| Formula | Space group | Case | Method | Result |
|---|---|---|---|---|
| L12 ScPt3 | Pm-3m | (111) surface, 9.2 Å film | AM05 | electron work function 4.6 eV |
| (112̄0)-oriented delafossite LaCuO₂ surface | - | 3.9 Å film | PBE | CBM depth below vacuum 1.8 eV |